DFT results

At the DFT (r2SCAN) level, V2GaB2 [Pmmn] shows a magnetic moment per atom of 0.0 μB/atom.
At the r2SCAN+D3 level, ZrNBr [Pmmn] shows a density of 4.76 g/cc and an E_hull (compound itself excluded from the hull) of 40 meV per atom.
According to r2SCAN+rVV10, the silver gold telluride AgAuTe [P2₁/c, no. 14] has a magnetic moment per atom of 0.0 μB/atom.
According to DFT (r2SCAN), the nickel zinc germanide NiZnGe [I4/mmm, no. 139] has an E_form of -0.2 eV per atom.
At the hybrid DFT (HSE06) level, the cesium hafnium telluride Cs₂HfTe₃ [Cmcm, no. 63] shows a calculated Eg (direct) of 1.68 eV.
According to r2SCAN+rVV10, Ag₂GeTe₃ [Cc, no. 9] has a cell volume per atom of 31 Å³ per atom.
At the r2SCAN+rVV10 level, the cesium lithium zinc sulfide CsLiZnS₂ [P222, no. 16] shows a cell volume per atom of 23 Å³ per atom.
At the DFT (r2SCAN) level, Be5NiN3 [P-6m2] shows a cell volume per atom of 8 Å³ per atom.
According to PBEsol, at 300 K with vibrations, the strontium cadmium silicide SrCd₂Si₂ [I4/mmm, no. 139] has a mean atomic volume at T = 300 K from the PBEsol functional with lattice vibrations of 22.20 Å³ per atom.
At the DFT (PBE) level, intermetallic TaNi₂ [Fddd, no. 70] shows an E_form of -0.3 eV per atom.
At the r2SCAN+rVV10 level, the potassium thallium chloride K₂TlCl₃ [Cmcm, no. 63] shows a cell volume per atom of 30 Å³ per atom.
At the DFT (r2SCAN) level, intermetallic EuGa₂ [Imma, no. 74] shows a density of 7.37 g/cc, an E_hull (compound itself excluded from the hull) of 7 meV per atom, a crystal binding energy relative to isolated atoms of 3.25 eV per atom and a DOS(EF) of 0.50 per eV per atom.